Calculated properties

## LuFe2SiC [Cmcm]
r2SCAN meta-GGA results
shear modulus: 85 GPa
Young's modulus: 215 GPa

## TiGeSiO<sub>6</sub> [P321, #150], point defect F<sub>i</sub>
the study of a defect (r2SCAN, against HSE06's band edges) results
defect formation energy E<sub>f</sub> (E<sub>F</sub> at midgap, most favorable chemical potentials): 4.40 eV
E<sub>f</sub>(F_i) at E<sub>F</sub> = E<sub>VBM</sub> + E<sub>g</sub>/2 with μ_F at its elemental value: 1.71 eV

## Ni<sub>3</sub>Al<sub>9</sub>O<sub>16</sub> [P1, #1]
r2SCAN meta-GGA results
remark: the magnetic order is undecided
net magnetic moment μ: 0.04 μB per atom

## Rh<sub>2</sub>In<sub>3</sub>Sb [Pn-3m, #224]
r2SCAN meta-GGA results
net magnetic moment μ: 0.00 μB per atom

## SnIr<sub>2</sub>Te<sub>2</sub>S [P2<sub>1</sub>, #4]
r2SCAN+rVV10 results
V/N: 20.5 Å³ per atom

## LaCoBe [P4/nmm, #129]
r2SCAN meta-GGA results
V/N: 17.9 Å³ per atom

## (-1012)-oriented MgTiV<sub>4</sub>O<sub>9</sub> surface [P-3, #147]
r2SCAN meta-GGA results
remark: on (−1012), next to O and V
DFT-r2SCAN reaction barrier for H<sub>2</sub> dissociation starting from the free molecule and clean surface: 0.36 eV
energy barrier for H<sub>2</sub> dissociation from the molecularly adsorbed state (r²SCAN): 0.64 eV
transition-state (TS) energy for H<sub>2</sub> splitting at the r2SCAN level: 0.36 eV
E<sub>FS</sub>(H<sub>2</sub> dissociation, adjacent fragments, r²SCAN): 0.10 eV

## Hf<sub>11</sub>WN<sub>16</sub> [P2, #3], without spin polarization
r2SCANh results
enthalpy of formation: -1.63 eV per atom

## Li<sub>2</sub>CuO<sub>2</sub> (dilithium cuprate) [Immm, #71], (013)-oriented surface
r2SCAN+U+rVV10 results
surface energy σ: 1.02 J m-2

## Ac<sub>3</sub>SbTe<sub>3</sub> [P2<sub>1</sub>3, #198]
r2SCAN+rVV10 results
net magnetic moment μ: 0.00 μB per atom

## Ca<sub>3</sub>V<sub>2</sub>O<sub>8</sub> (tricalcium divanadate) [I4<sub>1</sub>22, #98], (112)-oriented surface
r2SCAN meta-GGA results
surface energy σ: 1.16 J m-2

## SmInS<sub>2</sub> [R-3m, #166]
HSE06 hybrid DFT results
ρ<sub>calc</sub>: 5.06 g/cc
E<sub>compound</sub> − E<sub>competing</sub> phases: 77 meV/atom